Calculated properties

Compound; Symmetry; Case; Functional; Remark; Result
TiZrTe2Se2; P2/m, #10; -; OFR2; -; D(E) averaged from about 0.4 eV below to about 0.4 eV above EF 0.372 states/eV per atom
cubic perovskite BaNbO3; Pm-3m; La substituting for Nb, 1 in 7; OFR2; -; D(E) averaged from about 0.4 eV below to about 0.4 eV above EF 0.235 states/eV per atom
AlFeCo2; Fm-3m, #225; substitutional Si on the Al site, substituted fraction x = 1/8; HSEsol; doubtful; "D(E) averaged from about 0.4 eV below to about 0.4 eV above EF 0.244 states/eV per atom; spin polarization near EF 9.55 %"
rock-salt InAs; Fm-3m; neutral Ag interstitial, 32-atom cell; DFT-r2SCAN; doubtful; D(E) averaged from about 0.4 eV below to about 0.4 eV above EF 0.455 states/eV per atom
Ca2Pd4Ga3Sn; P-4m2; -; DFT-PBEsol; -; D(E) averaged from about 0.4 eV below to about 0.4 eV above EF 0.489 states/eV per atom
Sn6MgCa; P4/mmm, #123; -; DFT-r2SCAN; -; D(E) averaged from about 0.4 eV below to about 0.4 eV above EF 0.425 states/eV per atom
Zn2Ag8SrBa; P-6m2, #187; -; rev-vdW-DF2; -; D(E) averaged from about 0.4 eV below to about 0.4 eV above EF 0.392 states/eV per atom
MnCd6; Cmcm; -; DFT-PBEsol; -; "D(E) averaged from about 0.4 eV below to about 0.4 eV above EF 0.515 states/eV per atom; spin polarization near EF -41.96 %; maximum local spin moment 3.251 μ_B"